non-crystalline SiO<sub>2</sub> with 4.1 surface OH groups per square nanometer, reaction O-H* + HfCp(NMe2)3 → O-Hf(C5H5)(NMe2)2* + HNMe2 (HfCp(NMe2)3 = (cyclopentadienyl)tris(dimethylamido)hafnium) at a full inhibitor layer of 2,2,6,6-tetramethyl-3,5-heptanedione (enol) (bound by Hthd + OH* → C11H19O2* + H2O; 1.4 per nm²), less one molecule per cell,, surface cell area 1.45 nm²; rev-vdW-DF2//r2SCAN+rVV10 (remark: not checked against measurements; from a constrained structure, not a true saddle; one patch of a glass that a learned potential made; the slab has a lower form); apparent barrier (transition state vs. separated reactants) -0.90 eV; TS energy on the inhibited surface relative to that on the uninhibited surface, each at its best site 0.56 eV
clean W(110), reaction HfCp2Me2 → Hf(C5H5)2Me* + Me* (HfCp2Me2 = bis(cyclopentadienyl)dimethylhafnium), surface cell area 1.13 nm²; r2SCAN+rVV10 (remark: this method missed its lab check on barriers); apparent barrier (transition state vs. separated reactants) -2.40 eV
a-Si<sub>3</sub>N<sub>4</sub> slab terminated by NH<sub>2</sub> (4.3 nm⁻²) and NH (4.3 nm⁻²), reaction [C5H7O2]* + HfCp(OMe)3 → OMe* + [C5H7O2]Hf(C5H5)(OMe)2 (HfCp(OMe)3 = (cyclopentadienyl)trimethoxohafnium) at a full inhibitor layer of acetylacetone (enol) (bound by Hacac + NH2* → C5H7O2* + NH3; 3.4 per nm²), less one molecule per cell,, surface cell area 1.16 nm²; optB88-vdW//r2SCAN+rVV10 (remark: not checked against measurements; an unconfirmed saddle; its edge-sharing tetrahedra may be unusually reactive; one patch of a glass that a learned potential made; the slab has a lower form); apparent barrier (transition state vs. separated reactants) 1.64 eV; activation energy E<sub>a</sub> referenced to the adsorbed state 2.62 eV
non-crystalline Al<sub>2</sub>O<sub>3</sub> with 7.2 surface OH groups per square nanometer, reaction [C6H5S]* + MoCl5 → Cl* + [C6H5S]MoCl4 at a full inhibitor layer of benzenethiol (bound by PhSH + OH* → C6H5S* + H2O; 2.7 per nm²), surface cell area 1.11 nm²; rev-vdW-DF2//r2SCAN+rVV10 (remark: not checked against measurements; a higher saddle may lie on the way; a lower path may exist; one patch of a glass that a learned potential made; the slab has a lower form; the top may be a constrained point on the way into the layer); apparent barrier (transition state vs. separated reactants) -0.41 eV
bare Ru(0001), reaction Ru(tmm)(CO)3 → C7H5O3Ru* + H* (by C-H scission; Ru(tmm)(CO)3 = tricarbonyl(trimethylenemethane)ruthenium) at a full inhibitor layer of trimethylamine (bound by NMe3 → C3H8N* + ½ H2; 3.2 per nm²), 1.57 nm² cell; rev-vdW-DF2//r2SCAN+rVV10 (remark: not checked against measurements); apparent barrier (transition state vs. separated reactants) 0.82 eV; activation energy E<sub>a</sub> referenced to the adsorbed state 1.39 eV; TS energy on the inhibited surface relative to that on the uninhibited surface, each at its best site 3.85 eV; ΔE<sub>rxn</sub> (separated reactants → adsorbed products) 0.35 eV
bare TiN(100) surface, reaction [C4H9S]* + Zr(NMe2)4 → NMe2* + [C4H9S]Zr(NMe2)3 (Zr(NMe2)4 = tetrakis(dimethylamido)zirconium) at a full inhibitor layer of butanethiol (bound by BuSH → C4H9S* + ½ H2; 5.6 per nm²), less one molecule per cell,, surface cell area 1.78 nm²; optB88-vdW//r2SCAN+rVV10 (remark: not checked against measurements; a higher saddle may lie on the way; from a constrained structure, not a true saddle; the reference layer relaxed to a lower form); apparent barrier (transition state vs. separated reactants) 2.55 eV